When grain boundary diffusion of Mg along the Σ5 (210)[001] symmetric tilt grain boundary in fcc Al is calculated with DFT (r2SCAN) (remark: this method missed its lab check), the migration barrier of the pair of substitutional Mg and a vacancy on Al sites (along [001]) is 0.92 eV, the migration barrier of the pair of substitutional Mg and a vacancy on Al sites (along [1-20]) is 1.05 eV, the migration barrier of the Mg interstitial or interstitialcy (along [001]) is 1.13 eV and the migration barrier of the Mg interstitial or interstitialcy (along [1-20]) is 1.38 eV.